Simulation summary

Q: What does PBEsol give for Au4Ga3 (I4/mmm)?
A: The calculated band gap is 0.0 eV.